DFT results

1. Heusler InCu2Sc: PBEsol mass density 7.615 g cm⁻³, mean nearest-neighbour (NN) spacing 2.729 Å, a-axis length 6.301 Å, average of the 8 shortest interatomic distances from the Sc site 2.729 Å; vs experimental value: a = 6.362 Å (MnCu2Al type)
2. ZnBeSeTe (P3m1), +0.75% biaxial strain in the (0001) plane: PBEsol calculated direct gap Eg,dir 1.274 eV
3. Ti2CuAg (P3m1): SevenNet-0 (machine-learned potential) elastic stiffness coefficient c44 29.66 GPa, Poisson's ratio νH in the Hill approximation 0.426, longitudinal sound speed in the polycrystalline material 4.406 km/s, polycrystalline transverse sound velocity 1.585 km/s, Debye temperature ΘD from the average sound velocity 211.2 K
4. AuCs (Pm-3m), +2.4% biaxial strain in the (110) plane: TASK (remark: doubtful) CBM effective mass 0.29 mₑ
5. PbSc3C (Pm-3m): PET-OMAD-S (machine-learned potential) cell volume per atom 18.3 Å3/atom
6. ordered Cd0.5Zn0.5Te (P-4m2): LDA cell volume per atom 29.6 Å3/atom
7. L12 TiZn3 (Pm-3m): PBEsol min. optical phonon freq. at Γ (imag. as negative) 145.4 cm^-1, electron-phonon coupling strength λ 0.359, electron mean free path (EMFP) at 300 K 5.184 nm
8. cubic CaF2, at 8 GPa: GW (G0W0 from PBE) calculated Eg 11.09 eV; vs experimental value: CaF2 (fluorite, Fm-3m) at ambient pressure: band gap = 12.0 eV